DFT results

When ordered In₀.₂Ga₀.₈As₀.₄Sb₀.₆ (space group No. 119) ((001) in-plane biaxial strain of +2.4%, no out-of-plane cell relaxation) is calculated with PET-OMAD-S+D3(BJ) (machine-learned potential), the energy difference ΔE with respect to the unstrained lattice is 11.12 meV/atom and the ⟨σ_∥⟩ (tension positive) is 2.666 GPa.
When ordered Hf₀.₂₅Zr₀.₇₅O₂ (space group No. 121) (ε_biax = +1.5% in the (001) plane) is calculated with PET-MAD-S 1.6 (machine-learned potential), the energy difference ΔE with respect to the unstrained lattice is 8.830 meV/atom and the ⟨σ_∥⟩ (tension positive) is 8.198 GPa.